{"formula": "barium scandium zirconium oxide (Ba3Sc2ZrO9)", "sg": "P-3m1", "case": "ε_biax = +3% in the (11-20) plane", "xc": "GGA-PBEsol", "electronic density of states near the Fermi level (within about 0.4 eV) [states/eV per atom]": 0.802, "strain energy [meV atom⁻¹]": 18.15, "average in-plane stress (tensile positive) [GPa]": 6.358}